Computed values

1. KAlSiTeSe<sub>3</sub> (P1): evGW0 theoretical band gap 3.92 eV
2. CuAlMo<sub>2</sub>O<sub>8</sub> (P-1): HSE06 hybrid DFT theoretical band gap 3.83 eV